DFT results

With HSE12+SOC, we obtain for Hg2Ca2SiGe (P-6m2, No. 187) (remark: without LO-TO splitting) a highest optical phonon frequency at Γ of 278 1/cm.